First-principles data

Crystal & Space group & Case & Theory & Remark & Result \\
\hline
SiO$_{2}$ film on the Si(110) substrate & - & Si atom (bonded to 1 H at 1.51 Å, 1 O at 1.68 Å and 2 Si at 2.32 to 2.35 Å; bonded to the added H; 0.3 Å into the Si from the interface) at interstitial H (charge -1; 1.1 Å into the amorphous SiO2 from the interface) in a stack & PBEsol ΔSCF on HSE06 geometries & atoms' shifts narrowly missed their lab check; one small model of the interface; the frozen core made Si's shifts 12% too large in test molecules & Si 2p CLS vs. the average BE inside defect-free Si 0.11 eV; ΔE$_{init}$(Si 2p) relative to the mean binding energy inside the defect-free Si -0.37 eV; final-state relaxation part of the Si 2p chemical shift vs. the average line inside defect-free silicon 0.48 eV \\
dissociation of adsorbed AlH(CH$_{3}$)$_{2}$ into adsorbed AlH(CH$_{3}$) and CH$_{3}$ on the Al/Co-terminated CoAl(110) surface bearing 6.6 CO per nm² & - & periodic surface cell of 0.91 square nanometres & rev-vdW-DF2 & this method missed its lab check on clean surfaces' barriers; the layer rearranges into a higher form than its reference, and a lower one may exist & forward barrier E$_{a}$,fwd, referenced to the adsorbed reactant 0.76 eV; E$_{a}$ of the reverse step, with the products adsorbed apart as the reference 1.10 eV; apparent activation energy relative to the gas-phase reactant -1.22 eV \\
HfZrO$_{4}$ (HZO) & Pc, no. 7 & defect pair of a N dopant on an O site and an Y dopant on a Zr site, polar orthorhombic phase, Hf and Zr in alternate (001) planes, charge +3, spin 1/2, on the O site with 1 Hf and 2 Zr at a mean 2.11 Å, about C1 symmetry, nucleus: O with 2 Hf at 2.06 to 2.36 Å and 2 Zr at 2.16 to 2.22 Å, 3.5 Å from the atom with the most spin & r2SCAN on HSE06 geometries & the sign means little, as η is near 1 & ¹⁷O quadrupole coupling constant 1.01 MHz \\
cleavage of the Ge–Ge bond in GeH$_{2}$(GeH$_{3}$)-GeH$_{3}$ (Ge cluster model) by HF in aqueous solution & - & 1 extra explicit H2O, 1 M etchant, direct path, no adduct & B3LYP-D4/C-PCM & this method missed its lab check; ωB97M-V's barriers for Ge and SiGe are far above those from measured etch rates & rise in G at 25 °C evaluated between the same two points as the ωB97M-V barrier 194.9 kJ/mol \\
Si(100)-(2×1) with the dangling bond of every dimer atom saturated by one F & - & surface F atom (bonded to Ta of the adsorbate; 0.9 Å above the adsorbate-free surface's top heavy atom) beside reacted Ta(NMe2)5 (split into C8H24FN4Ta (with F from the slab, with no bond to the surface) and C2H6N (on Si)), at a coverage of 0.85/nm² & r2SCAN ΔSCF on r2SCAN+rVV10 geometries & its lab check passed, but had no case like this; other products may be lower & BE(F 1s) relative to E$_{vac}$ of the surface prior to adsorption (single-line experimental calibration) 689.80 eV \\
α-Al$_{2}$O$_{3}$ (0001) (hydroxylated, bridging OH: 15.3 nm⁻²) & - & surface O atom (bonded to H and 2 Al, and to Al of the adsorbate; level with the adsorbate-free surface's top heavy atom; one of 2 alike) beside the adsorbed product of the step O-H* + AlMe2(OiPr) → O-AlMe(OiPr)* + CH4, at a coverage of 0.73/nm² & r2SCAN on r2SCAN+rVV10 geometries & the product may have lower forms & ground-state Bader charge of O -1.49 e; Bader charge on core-ionised O, counting the hole's positive charge -0.99 e \\
diamond-cubic germanium & - & defect pair of a S substitutional and a single vacancy, most favourable atomic arrangement for each defect charge & HSE06 & a charge isn't stable at this strain & E$_{f}$(ε) − E$_{f}$(0) for charge state q = +1 with E$_{F}$ at the VBM, biaxial strain ε = +2% in the (001) plane, most favorable orientation 213 meV \\
host Al-O bond close to the interface of an amorphous Al$_{2}$O$_{3}$ film on amorphous SiO$_{2}$ & - & 0.6 Å into the amorphous Al2O3 from interface 1, total charge 0, reaction: among the atoms of Al-O + HF, a step that breaks Al-O, Al-O, Al-F and O-H and forms Al-F, Al-F, O-H and O-H & r2SCAN & one path at one site in one model; not checked against measurements & initial-state energy relative to the isolated neutral site and gas-phase HF -1.24 eV; formation energy of the final state from the neutral site and gas-phase HF -0.84 eV \\
a-InGaZnO (In:Ga:Zn = 10:1:1) & - & O atom (bonded to 4 In; 2.46 Å from the defect) at an O vacancy holding one H (charge +1; as H on metal; the missing O was bonded to 3 In and 1 Zn; nearest metals In at 2.2 Å, In at 2.3 Å, Zn at 2.7 Å, In at 2.7 Å and Zn at 3.6 Å) & r2SCAN & not checked against measurements; a learned potential made the glass; without the cell's charged background, about 0.2 eV higher per unit of positive charge; with the core hole its sign may differ & initial-state O 1s binding energy relative to the average for oxygen in the defect-free film 0.68 eV; ΔE$_{B}$(O 1s, initial state) with respect to the same site in the defect-free cell 0.04 eV \\
(101) surface of α-cristobalite SiO$_{2}$ with 4.9 Q³ silanols/nm² & - & band of the Si-O stretch of OH bonded to Si (mixed with the motion of the slab's own bonds; the higher in wavenumber of 2 such; 2 modes per cell) at the reacting site before the step O-HfCl3* + N2H4 → O-HfCl2(NHNH2)* + HCl (earlier: HfCl4 binds at O-H and loses Cl as HCl), slab model with a cell area of 1.6 nm² & rev-vdW-DF2 & - & mean bond length ⟨r⟩ of the stretching bonds 1.629 Å \\
OSG (SiCOH) with a Si-CH$_{2}$-Si to Si-O-Si ratio of 1:3 (Si$_{32}$C$_{16}$O$_{48}$H$_{32}$ cell) & - & reaction Si-O + H2S → Si-SH + H-O of one molecule with one Si-O bond, one bond selected for low E$_{product}$, r = 1.62 Å, θ(Si–O–Si) = 131°, nearest neighbors of attacked Si: 4 O, of leaving O: 2 Si & r2SCAN on r2SCAN+rVV10 geometries & the same calculation in r2SCAN+rVV10 missed its lab check on reaction energies; the glass is a bond-switching model & product-state energy with the free molecule plus empty glass as the zero of energy (negative = more stable) 0.61 eV \\
α-In$_{2}$Se$_{3}$-type monolayer of AlInSe$_{3}$ (Se-Al-Se-In-Se from the bottom) & - & polar form taken as the one with the 4-coordinated metal below, here a different polar stacking, AbBaC, at that form's lattice constant & r2SCAN & not checked against measurements & ΔE relative to the polar phase -3.71 meV per 5-atom cell \\
F solute at the (10$\bar{1}$3)[1$\bar{2}$10] STGB in hcp Ru & - & sitting substitutionally on Ru positions, solute excess counted as 1.5 solute atoms per nm² & PBEsol + Landauer transport & the same calculation in r2SCAN missed its lab check on pure metals' clean boundaries; may not be converged & RA_doped − RA_clean 0.102 fΩ m²; areal resistance 0.423 fΩ m²; average electron reflection coefficient 42.6 %; conductance per area from the Landauer formula 1.007 ×10¹⁵ S/m² \\
bixbyite In2O3 & Ia-3 & Au on In's site, charge +1, spin 1/2, on the In site with 6 O at a mean 2.18 Å, about Ci symmetry, nucleus: In with 6 O at 2.13 to 2.23 Å, 3.87 Å from the atom with the most spin, mean of 2 alike & HSE06 & this charge is never the stable one; rough, as it's sensitive to the k-mesh; the isotropic part lacks core polarization & Fermi contact hyperfine parameter a of ¹¹⁵In -29.3 MHz; b(¹¹⁵In) (A∥ = a + 2b) 2.56 MHz \\
clean tantalum (110) surface & - & ordered monolayer of the carboxylic acid C13H23F3O2 (R-COOH → RCOO* + ½ H2, R = 12,12,12-trifluorododecyl), 4.35 molecules/nm², 1 per cell & rev-vdW-DF2 & not checked against measurements & work function Φ of the uncoated substrate 4.98 eV \\
exit-channel complex of the protolysis WH$_{3}$(O)Cl(g) + H$_{2}$(g) → WH$_{4}$(O)(g) + HCl(g) & - & multiplicity: singlet & ωB97X-D3(BJ) & - & S − ΣS(free reactants) at 298 K, 1 bar -108.7 J/(mol K); Σq_Hirshfeld (atoms of reactant 1) -0.04 e \\
paratellurite (tellurium dioxide) & - & Y dopant on a Te site & r2SCAN & - & Bader charge of the Y atom in charge state +1 2.34 e \\
adsorbed Bi cluster of size n = 5 on Rh(111) & - & energetically preferred 3D or upright adsorption geometry & PBEsol & - & d$_{min}$(Bi-Bi) in the cluster 3.14 Å; nearest-neighbor distance to a surface Rh atom 2.62 Å; Bader charge transfer from the cluster to the support (positive when the cluster loses electrons) 1.45 e; total Hirshfeld spin moment of the cluster 0.0 μB; adhesion energy from a single-point free-cluster reference at the supported geometry (positive if bound) 10.64 eV \\
anatase titanium dioxide & I4$_{1}$/amd, no. 141 & defect pair of an Al dopant on a Ti site and a N dopant on an O site, charge +4, C1 symmetry, local vibrational mode: the 2nd highest of 4, an asymmetric O-N-O stretch & r2SCAN & its lab check passed, but had no case like this; the structure may be metastable in r2SCAN & harmonic ¹⁴N → ¹⁵N isotope shift for the defect N atom -26.0 cm-1; harmonic wavenumber shift Δν for ¹⁸O-for-¹⁶O substitution at one oxygen atom 1.27 Å from the defect's nitrogen -18.7 cm-1 \\
Al (aluminum) & Fm$\bar{3}$m, no. 225 & S substitutional & RPBE & the same calculation in PBEsol missed its lab check & minimum principal component of the elastic dipole tensor (positive = expansive) 1.9 eV; intermediate eigenvalue of the elastic dipole tensor (positive for lattice expansion) 4.0 eV; elastic dipole tensor, max. principal value (> 0 for expansion) 4.0 eV \\
O interstitial near the amorphous ZrO$_{2}$/amorphous Al$_{2}$O$_{3}$ interface & - & d = 1.2 Å from interface 2 (a-Al$_{2}$O$_{3}$ side), Al_1O_1Zr_1 neighbour shell at q = 0, Al_2Zr_1 at q = -2 & TASK & one site in one model; a metastable level in HSE06; the same calculation in HSE06 missed its lab check & thermodynamic charge-state transition energy (0/-1) measured from the valence band top of amorphous ZrO$_{2}$ 1.84 eV \\
zinc-blende GaSb & F-43m & Si on Sb's site, charge -1, atom: Sb with 4 Ga at 2.65 to 2.69 Å, 4.3 Å from the defect & PBEsol ΔSCF on r2SCAN geometries & such values missed their lab check, which had only other elements; one k-point can split like atoms by about 0.3 eV & binding-energy shift of the Sb 3d photoemission peak from its position in the defect-free material -0.21 eV \\
fluorinated monoclinic HfO2(-111), with 18.3 F per nm² & - & ligand transfer F* + SiF2Cl2 → Cl* + SiF3Cl, which hands Cl to a top Hf atom (originally bonded to 5 F and 3 O), 1.31 nm² cell & rev-vdW-DF2//r2SCAN+rVV10 & not checked against measurements; the starting site has a lower form; the surface is metastable, as it has a lower form & adsorption energy E$_{ads}$ prior to reaction, with negative values for exothermic adsorption -0.35 eV; ΔE$_{rxn}$ (separated reactants → adsorbed products, before desorption) 0.15 eV; energy of the separated products relative to the separated reactants, in the most stable surface configuration found -0.09 eV \\
Al$_{3}$Pd$_{2}$ & P$\bar{3}$m1, no. 164 & free-standing (10$\bar{1}$0) nanofilm (thickness 0.8 nm), 7 atomic layers, Al-terminated on both sides, T = 300 K, transport along [1$\bar{2}$10] & r2SCAN & not checked against measurements & conductance per unit width in the ballistic limit 4.32 G₀/nm; G$_{ballistic}$/A 0.416 ×10¹⁵ S/m²; ratio of ballistic conductance per cross-sectional area to that of the bulk 0.773; conductivity ratio σ/σ$_{bulk}$ assuming equal, constant relaxation times 0.561 \\